First-principles data

NiCu2In4 (R-3m), +1% biaxial strain in the (0001) plane by PET-MAD-S 1.6 (machine-learned potential) → mean atomic volume 19.4 Å3/atom
Al<sub>4</sub>CdP<sub>4</sub>Te (R3m), +2% axial strain along [11-20] at fixed cross-section by vdW-DF-cx → theoretical band gap 0.18 eV
MgS<sub>2</sub>TeZn<sub>2</sub> (Imm2), uniaxial strain ε = -1.6% along [100] by r²SCAN → mean atomic volume 23.3 Å3/atom
Br<sub>3</sub>ClF<sub>4</sub>Rb<sub>2</sub>Sc<sub>2</sub> (I4mm), ε<sub>biax</sub> = -1.5% in the (001) plane by r²SCAN (remark: without LO-TO splitting) → highest-frequency Γ mode without LO–TO splitting 608 1/cm